First-principles data

In4PdSr in No. 63
functional: isotropic Eliashberg theory in r2SCAN
isotropic Eliashberg T_c (r2SCAN, SOC-corrected where applicable): 0.3 K

TiZn2ON2(21-30) surface in No. 186
functional: DFT (r2SCAN)
specific surface energy: 1.6 J/m2

Mn2Ta3 in No. 123
functional: DFT (r2SCAN)
computed energy gap: 0.0 eV

Y3BiO7 in Cmcm, (110) surface
functional: DFT (r2SCAN)
remark: may be polar
specific surface energy: 1.1 J/m2